Simulation summary

At the rev-vdW-DF2//r2SCAN+rVV10 level, the reaction Mg* + 2 F* + Hacnac(g) → Mg vacancy + MgF(acnac)(g) + HF(g) (acnac = 4-iminopent-2-en-2-olate) at a top Mg atom (originally bonded to 5 F) on MgF2(110) (1.58 nm² cell) (remark: r2SCAN+rVV10 missed its lab check on which materials etch) shows a total reaction energy per atom removed of 4.89 eV. At the rev-vdW-DF2//r2SCAN+rVV10 level, the etch reaction CdF2(s) + CH3OH(g) → CdF(OCH3)(g) + HF(g) of CdF$_2$(s) (Fm-3m) (remark: only r2SCAN+rVV10 has a lab check's verdict) shows a total reaction energy per atom removed of 2.87 eV. According to HSE06-D3(BJ)//r2SCAN+rVV10, the etch reaction LiF(s) + CH3SH(g) → Li(SCH3)(g) + HF(g) of LiF(s) (Fm-3m) (remark: only r2SCAN+rVV10 has a lab check's verdict) has a total reaction energy per atom removed of 3.85 eV. According to RPBE//r2SCAN+rVV10, the reaction Sn* + 4 F* + 3 CH3COOH(g) → Sn vacancy + SnF(CH3COO)3(g) + 3 HF(g) at a top Sn atom (originally bonded to 6 F) on SnF$_4$(001) facet (surface unit cell of 1.65 nm²) (remark: r2SCAN+rVV10 missed its lab check on which materials etch) has a total reaction energy per atom removed of 1.43 eV. At the HSE06-D3(BJ)//r2SCAN+rVV10 level, the reaction Sr* + 2 F* + HI(g) → Sr vacancy + SrFI(g) + HF(g) at a top Sr atom (originally bonded to 7 F) on SrF2(111) (1.29 nm² cell) (remark: r2SCAN+rVV10 missed its lab check on which materials etch) shows a total reaction energy per atom removed of 6.08 eV. At the HSE06-D3(BJ)//r2SCAN+rVV10 level, the reaction In* + 3 F* + NH3(g) → In vacancy + InF2(NH2)(g) + HF(g) at a top In atom (originally bonded to 3 O and 3 F) on fluorinated bixbyite In$_2$O$_3$(111) with 3.4 F/nm² (surface unit cell of 1.78 nm²) (remark: r2SCAN+rVV10 missed its lab check on which materials etch) shows a total reaction energy per atom removed of 6.43 eV. According to RPBE//r2SCAN+rVV10, the etch reaction CoF2(s) + 2 Hhfac(g) → Co(hfac)2(g) + 2 HF(g) of bulk CoF2 (P42/mnm) (remark: only r2SCAN+rVV10 has a lab check's verdict; another spin state is close in energy) has a total reaction energy per atom removed of 0.23 eV. At the r2SCAN+rVV10 level, the reaction Ga* + 3 F* + 2 C2H6(g) → Ga vacancy + GaF(C2H5)2(g) + 2 HF(g) at a top Ga atom (originally bonded to 5 F) on GaF$_3$ in the amorphous phase (surface unit cell of 1.39 nm²) (remark: this method missed its lab check on which materials etch; one site of one small amorphous model) shows a total reaction energy per atom removed of 4.86 eV. At the HSE06-D3(BJ)//r2SCAN+rVV10 level, the reaction La* + 3 F* + 2 NH3(g) → La vacancy + LaF(NH2)2(g) + 2 HF(g) at a top La atom (originally bonded to 9 F) on LaF$_3$(0001) facet (surface unit cell of 1.33 nm²) (remark: r2SCAN+rVV10 missed its lab check on which materials etch) shows a total reaction energy per atom removed of 8.87 eV. According to r2SCAN+rVV10, the etch reaction InF3(s) + 3 CH3SH(g) → In(SCH3)3(g) + 3 HF(g) of InF$_3$(s) (R-3c) has a total reaction energy per atom removed of 2.66 eV. At the HSE06-D3(BJ)//r2SCAN+rVV10 level, the reaction Y* + 3 F* + 2 PMe3(g) → Y vacancy + YF3(PMe3)2(g) at a top Y atom (originally bonded to 8 F) on YF$_3$(010) facet (surface unit cell of 1.66 nm²) (remark: not checked against measurements) shows a total reaction energy per atom removed of 3.85 eV. At the rev-vdW-DF2//r2SCAN+rVV10 level, the reaction Hf* + 4 F* + HNMe2(g) → Hf vacancy + HfF3(NMe2)(g) + HF(g) at a top Hf atom (originally bonded to 6 F) on HfF4(-111) (1.78 nm² cell) (remark: r2SCAN+rVV10 missed its lab check on which materials etch) shows a total reaction energy per atom removed of 3.40 eV. At the rev-vdW-DF2//r2SCAN+rVV10 level, the reaction Pd* + 2 Cl* + 2 Hhfac(g) → Pd vacancy + Pd(hfac)2(g) + 2 HCl(g) at a top Pd atom (originally bonded to 4 Cl) on α-PdCl$_2$ (110) (surface unit cell of 1.55 nm²) (remark: r2SCAN+rVV10 missed its lab check on which materials etch) shows a total reaction energy per atom removed of 3.15 eV. At the ωB97M-V//r2SCAN+rVV10 level, the reaction Hf* + 4 F* + Sn(acac)2(g) → Hf vacancy + HfF3(acac)(g) + SnF(acac)(g) at a top Hf atom (originally bonded to 6 F; already out on the surface, 6.3 Å from its lattice site) on fluorinated m-HfO$_2$($\bar{1}$11) with 18.3 F/nm² (reconstructed surface, 1.31 nm² cell) (remark: r2SCAN+rVV10 missed its lab check on which materials etch; the surface has many rebuilt forms, and lower ones may exist; the surface is metastable, as it has a lower form) shows a total reaction energy per atom removed of 2.06 eV. According to HSE06-D3(BJ)//r2SCAN+rVV10, the reaction Mg* + 2 HCl(g) + 2 CH3CN(g) → Mg vacancy holding 2 H + MgCl2(CH3CN)2(g) at a top Mg atom (originally bonded to 5 O) on clean MgO(100) (surface unit cell of 1.41 nm²) (remark: not checked against measurements) has a total reaction energy per atom removed of -0.63 eV. At the HSE06-D3(BJ)//r2SCAN+rVV10 level, the reaction Ba* + 2 F* + 2 HNMe2(g) → Ba vacancy + Ba(NMe2)2(g) + 2 HF(g) at a top Ba atom (originally bonded to 7 F) on BaF$_2$(111) facet (surface unit cell of 1.48 nm²) (remark: r2SCAN+rVV10 missed its lab check on which materials etch) shows a total reaction energy per atom removed of 9.15 eV. At the r2SCAN+rVV10 level, the reaction Hf* + 4 F* + 4 HI(g) → HfI4(g) + 4 HF(g) at the added Hf atom (originally bonded to 6 F) on HfF4(100) with one added HfF4 unit (1.52 nm² cell) (remark: this method missed its lab check on which materials etch) shows a total reaction energy per atom removed of 3.42 eV. According to rev-vdW-DF2//r2SCAN+rVV10, the reaction Zr* + 4 F* + 3 SiH4(g) → Zr vacancy + ZrH3F(g) + 3 SiH3F(g) at a top Zr atom (originally bonded to 6 F) on ZrF$_4$ in the amorphous phase (surface unit cell of 1.39 nm²) (remark: r2SCAN+rVV10 missed its lab check on which materials etch; one site of one small amorphous model) has a total reaction energy per atom removed of 6.09 eV. According to ωB97M-V//r2SCAN+rVV10, the etch reaction 1/2 Y2O3(s) + 3 Hdmae(g) → Y(dmae)3(g) + 1.5 H2O(g) (dmae = 2-dimethylaminoethoxide) of Y$_2$O$_3$(s) (Ia-3) (remark: only r2SCAN+rVV10 has a lab check's verdict) has a total reaction energy per atom removed of 1.10 eV. According to r2SCAN+rVV10, the reaction Al* + 3 F* + 2 SiH4(g) → Al vacancy + AlH2F(g) + 2 SiH3F(g) at a top Al atom (originally bonded to 6 F) on 6-fold site of α-AlF$_3$(01$\bar{1}$2) (surface unit cell of 1.92 nm²) (remark: this method missed its lab check on which materials etch) has a total reaction energy per atom removed of 6.91 eV. According to RPBE//r2SCAN+rVV10, the reaction Sn* + 4 F* + 3 CH3OH(g) → Sn vacancy + SnF(OCH3)3(g) + 3 HF(g) at a top Sn atom (originally bonded to 5 O and 1 F) on fluorinated rutile SnO$_2$(110) surface with F coverage of 9.3 nm⁻² (surface unit cell of 1.29 nm²) (remark: r2SCAN+rVV10 missed its lab check on which materials etch; sensitive to the slab's thickness; the last uptake includes an O atom's return to its site) has a total reaction energy per atom removed of 3.65 eV. According to RPBE//r2SCAN+rVV10, the reaction Ni* + 2 HCl(g) + pyridine(g) → NiCl2(py)(g) + H2(g) (py = pyridine) at the added Ni atom (originally bonded to 3 Ni) on adatom-bearing Ni(111) (surface unit cell of 1.30 nm²) (remark: not checked against measurements) has a total reaction energy per atom removed of -0.95 eV. According to r2SCAN+rVV10, the reaction Co* + 2 Cl* + 2 HBr(g) → CoBr2(g) + 2 HCl(g) at the added Co atom (originally bonded to 4 Cl) on CoCl$_2$(10$\bar{1}$4) with one added CoCl$_2$ unit (surface unit cell of 1.49 nm²) (remark: this method missed its lab check on which materials etch) has a total reaction energy per atom removed of 1.14 eV. At the RPBE//r2SCAN+rVV10 level, the reaction La* + 3 Cl* + C2H6(g) → La vacancy + LaCl2(C2H5)(g) + HCl(g) at a top La atom (originally bonded to 8 Cl) on LaCl3(10-10) (1.96 nm² cell) (remark: r2SCAN+rVV10 missed its lab check on which materials etch) shows a total reaction energy per atom removed of 4.79 eV.